Calculated properties

Task: estimate the ωB97M-V//ωB97X-D3(BJ) result for the reaction SiHI2(g) + e⁻ → SiI2⁺(g) + H(g) + 2e⁻ (remark: not checked against measurements).
Answer: thermodynamic threshold (T = 0 K) 10.76 eV